Q: What does r2SCAN give for monoclinic La₂YFe₂RuSi₆ (No. 12)?
A: The average distance between Fe and its 6 nearest neighbours is 2.336 Å and the average distance between Ru and its 6 nearest neighbours is 2.434 Å.